| compound | space group | case | theory | result |
|---|---|---|---|---|
| Au2MgF8 | C2/m | -4.5% biaxial strain in the (001) plane | HSE06+D3(BJ) | computed smallest direct gap 4.217 eV; energy relative to the unstrained cell 28.17 meV/atom; mean in-plane stress, positive in tension -8.044 GPa |
| HgZn2PI3 | Pm | - | DFT-r2SCAN | computed smallest direct gap 1.890 eV |